DFT-PBE predicts that PtNi3TiSi [P3m1] has a density of states within about 0.4 eV of the Fermi level of 0.714 states/eV per atom. DFT-PBE gives monoclinic CoSb2 [P21/c] a density of states within about 0.4 eV of the Fermi level of 0.309 states/eV per atom. DFT (LDA) predicts that SrNiO2 [Cmcm] (spins alternating (100) planes) has a density of states within about 0.4 eV of the Fermi level of 0.457 states/eV per atom and a largest spin moment on one atom of 0.186 μB. revPBE gives PdNi3GeSi [Pmma] (at 6 GPa) a density of states within about 0.4 eV of the Fermi level of 0.565 states/eV per atom. DFT-r2SCAN gives Ga3Al3N4As2 [Pmm2] (uniaxially strained by +1% along [010]) a density of states within about 0.4 eV of the Fermi level of 0.090 states/eV per atom, an energy relative to the unstrained cell of 0.620 meV/atom and a uniaxial stress, positive in tension of 1.627 GPa. rev-vdW-DF2 predicts that ScB2N3 [P63/mmc] (on the lattice of AlB2N3) has a density of states within about 0.4 eV of the Fermi level of 0.236 states/eV per atom. DFT-PBE gives YLuRu6C4 [P6/mmm] (biaxially strained by +1.5% in the (0001) plane) a density of states within about 0.4 eV of the Fermi level of 0.474 states/eV per atom. DFT (LDA) gives Sb2GaAlN4 [P3m1] a density of states within about 0.4 eV of the Fermi level of 0.229 states/eV per atom. GFN1-xTB (tight binding) predicts that NbW3S7Se [Pm] has a density of states within about 0.4 eV of the Fermi level of 0.326 states/eV per atom. DFT-r2SCAN gives Hf2Ta3WC6 [Cm] a density of states within about 0.4 eV of the Fermi level of 0.299 states/eV per atom. DFT-PBEsol gives ZrTa2C3 [P21/m] (uniaxially strained by -0.5% along [001]) a density of states within about 0.4 eV of the Fermi level of 0.284 states/eV per atom, an energy relative to the unstrained cell of 0.401 meV/atom and a uniaxial stress, positive in tension of -2.247 GPa. vdW-DF-cx gives Pb2SnNb3O9 [P-3m1] (-2% uniaxial strain along [11-20]) a density of states within about 0.4 eV of the Fermi level of 0.346 states/eV per atom. DFT-PBEsol gives W3Mo5N8 [P-3m1] (remark: doubtful: the cells may differ in a second way, such as a distortion that only some of them made, so their differences needn't come from the stated change) a density of states within about 0.4 eV of the Fermi level of 0.447 states/eV per atom. DFT-r2SCAN predicts that Ti7C3N4 [I4mm] has a density of states within about 0.4 eV of the Fermi level of 0.311 states/eV per atom. DFT-r2SCAN gives MgHgTe2 [Fd-3m] a density of states within about 0.4 eV of the Fermi level of 0.409 states/eV per atom. DFT-PBEsol predicts that Na2PF [P3] has a density of states within about 0.4 eV of the Fermi level of 0.391 states/eV per atom. DFT (LDA) predicts that Hf2CN [P4/mmm] has a density of states within about 0.4 eV of the Fermi level of 0.213 states/eV per atom. LAK gives Nb5MoC3P3 [P3m1] a density of states within about 0.4 eV of the Fermi level of 0.486 states/eV per atom. DFT-PBEsol gives Al2InGa3N3As3 [P31m] (constrained to the Al2InGa3N3P3 lattice) a density of states within about 0.4 eV of the Fermi level of 0.173 states/eV per atom. vdW-DF gives ScYN2 [C2/m] (constrained to the ScInN2 lattice) a density of states within about 0.4 eV of the Fermi level of 0.036 states/eV per atom. SCAN gives Hf3CN2 [C2/m] (C2/m order with 44% unlike pairs) a density of states within about 0.4 eV of the Fermi level of 0.235 states/eV per atom. DFT-r2SCAN predicts that Co2Pt3Si10 [I4/mmm] (at 3 GPa) has a density of states within about 0.4 eV of the Fermi level of 0.158 states/eV per atom. DFT (LDA) predicts that CoNi4Si10 [I4/mmm] (uniaxially strained by -1% along [100]) has a density of states within about 0.4 eV of the Fermi level of 0.239 states/eV per atom. GFN1-xTB (tight binding) predicts that NbMo2WS8 [Imm2] has a density of states within about 0.4 eV of the Fermi level of 0.288 states/eV per atom. optB88-vdW gives Sn4Si4C5Ge3 [P3m1] a density of states within about 0.4 eV of the Fermi level of 0.188 states/eV per atom. DFT-PBE gives In5AlN3As3 [Cm] a density of states within about 0.4 eV of the Fermi level of 0.068 states/eV per atom. DFT-r2SCAN gives PdNi7Ge4Si4 [Pm] (uniaxially strained by +0.8% along [001]) a density of states within about 0.4 eV of the Fermi level of 0.294 states/eV per atom, an energy relative to the unstrained cell of 0.244 meV/atom and a uniaxial stress, positive in tension of 0.940 GPa. revTPSS gives WIrO4 [P-421m] a density of states within about 0.4 eV of the Fermi level of 0.460 states/eV per atom. DFT-PBEsol gives Mn5C2 [C2/c] a density of states within about 0.4 eV of the Fermi level of 1.102 states/eV per atom. DFT-PBE predicts that pyrite-type platinum diantimonide [Pa-3] (remark: doubtful) has a density of states within about 0.4 eV of the Fermi level of 0.176 states/eV per atom. DFT-PBE predicts that PdNiSi2 [Pmm2] has a density of states within about 0.4 eV of the Fermi level of 0.280 states/eV per atom. DFT-r2SCAN predicts that ruthenium [Fm-3m] has a density of states within about 0.4 eV of the Fermi level of 1.038 states/eV per atom and a highest zone-centre vibration of the computed cell of 141.0 cm⁻¹.